{"compound": "monoclinic zirconia", "space_group": "P2₁/c, no. 14", "system": "Si-for-Zr substitution paired with a Ga-for-Zr substitution (SiZr–GaZr), charge 0, spin 1/2, about C1 symmetry, nucleus: Zr with 7 O at 2.04 to 2.36 Å, 2.16 Å from the atom with the most spin", "method": "PBEsol on HSE06 geometries", "remark": "a lower, rearranged state exists; the isotropic part lacks core polarization", "axial ⁹¹Zr hyperfine coupling b (A∥ = a + 2b) [MHz]": -0.40}